Computed values

compound  space group  system  method  remark  top optical phonon [cm-1]
TaFe2Al  P4/mmm  on the lattice of VFe2Al  DFT-PBEsol  without LO-TO splitting  447
C₄H₈N₁₀S₈  P1̄, No. 2  -  HSE06+D3(BJ)  without LO-TO splitting  3419
ordered In₀.₅Al₀.₅Se  I4̄2d, No. 122  -  SevenNet-0 (machine-learned potential)  without LO-TO splitting  356
Al3Se2S  Immm  -  PET-MAD-S 1.6 (machine-learned potential)  without LO-TO splitting  277
La2Pd4P3  I-4m2  -  DFT-r2SCAN  without LO-TO splitting  361
Ga₂Al₂N₃Sb  R3m, No. 160  -  DFT-PBEsol  without LO-TO splitting  737
C11H15CuCl2N2O2  P1  at 2 GPa  r2SCAN+D3(BJ)  without LO-TO splitting  3517
VFeGaC  P3̄m1, No. 164  -  MACE-MPA-0 (machine-learned potential)  without LO-TO splitting  571